Calculated properties

compound  symmetry  case  method  remark  total magnetization of the cell [μ_B]  largest atomic spin magnetic moment [μ_B]
HgCd3Te4  I-42m, tetragonal  substitutional Bi on the Te site, sublattice concentration 1/16  r2SCAN  doubtful  0.333  0.092